Simulation summary

r2SCAN+U gives SrMnO3 (C2221) (at 600 K) a κ$_{ph}$ ∥ a of 1.9 W/(m·K), a κ$_{lat}$ (b axis) of 2.0 W/(m·K) and a c-axis lattice thermal conductivity of 2.3 W/(m·K).
r2SCAN+U gives perovskite CoF$_{3}$Na a net magnetization of 0.00 μB/atom.
r2SCAN predicts that Ga4B6O15 (R3) (remark: signs depend on the cell's orientation) has an e$_{11}$ of 0.00 C m⁻², an e$_{14}$ of 0.02 C m⁻², an e$_{15}$ of -0.06 C m⁻², an e$_{22}$ of -0.18 C m⁻², an e$_{31}$ of -0.05 C m⁻² and an e$_{33}$ of -0.01 C m⁻².
r2SCAN+U gives goethite (FeHO$_{2}$) a net magnetization of 0.00 μB/atom.